Simulation summary

formula  space group  method  average Sc Bader charge [e]  average Rh Bader charge [e]  average Ge Bader charge [e]
Ge2 Rh3 Sc1  P6_3/mmc  r2SCAN  1.67  -0.70  0.21